Task: estimate the Boltzmann equation in r2SCAN result for Al4Rh2O9 in P-3c1 (temperature: 300, grain: 200).
Answer: mean lattice thermal conductivity at 300 K by the Boltzmann equation in r2SCAN 25.33 W/(m K), lattice thermal conductivity in its worst direction at 300 K by the Boltzmann equation in r2SCAN 24.53 W/(m K), ratio of the best direction's lattice thermal conductivity to the worst's at 300 K by the Boltzmann equation in r2SCAN 1.05, mean width of the phonons, as a share of their frequency, at 300 K by the Boltzmann equation in r2SCAN 0.67 %, share of the lattice thermal conductivity that is tunnelling between modes at 300 K by the Boltzmann equation in r2SCAN 2.09 % and mean lattice thermal conductivity in grains of 200 nm at 300 K by the Boltzmann equation in r2SCAN 14.69 W/(m K)

Q: What does HSE06, intrinsic part, bands filled at 300 K give for orthorhombic tantalum cobalt silicide (Ta4CoSi) in Cmmm?
A: The spin Hall conductivity in HSE06 is -893 ħ/e S/cm and the spin Hall conductivity in HSE06 with the spin along its own flow is 215 ħ/e S/cm.

Q: What does DFT (r2SCAN) give for KAg3Au2 in P6/mmm?
A: The density is 9.65 g/cm³, the energy above competing phases is 27 meV/atom, the cohesive energy is 2.85 eV/atom and the states at Fermi level is 0.22 per eV per atom.

Q: What does DFT (r2SCAN) give for rhombohedral Hf2Ta2CN3 in R-3m?
A: The formation energy is -1.38 eV per atom.

Q: What does HSE06 with independent particles give for tetragonal TiGe2O6 in P42/mnm (wavelength: 589)?
A: The absorption coefficient at 589 nm on HSE06's bands is 0 per μm, the electronic permittivity by independent particles on HSE06's bands is 4.26 and the Abbe number on HSE06's bands is 29.7.

Q: What does Boltzmann equation in r2SCAN give for orthorhombic MnGeO4 in Pmmm?
A: The share of the lattice thermal conductivity that is tunnelling between modes at 300 K by the Boltzmann equation in r2SCAN is 1.16 % and the mean width of the phonons, as a share of their frequency, at 300 K by the Boltzmann equation in r2SCAN is 0.78 %.

Q: What does DFT (r2SCAN) give for tetragonal lanthanum silver indium telluride (La3AgIn2Te8) in I-42d?
A: The bulk modulus is 37 GPa.

Task: estimate the r2SCAN+rVV10 result for Bi4CuSnIr7Se11 in R3.
Answer: formation energy -0.35 eV per atom

Q: What does DFT (r2SCAN) give for orthorhombic calcium manganese boride (CaMnB4) in Cmmm?
A: The bulk modulus is 168 GPa.

Q: What does DFT (r2SCAN) give for the (11-26) surface of Zr3BeB5 in P-6m2?
A: The work function is 3.76 eV.

Task: estimate the DFT (r2SCAN) result for MgZn2O3 in Immm.
Answer: density 5.85 g/cm³ and energy above competing phases 64 meV/atom

Q: What does r2SCAN+U give for K6AlVO6 in Cm (remark: the magnetic order is undecided)?
A: The largest atomic moment is 1.32 μB, the magnetisation is 0.09 T and the lead of parallel spins over the best other order is 0.0 meV per magnetic atom.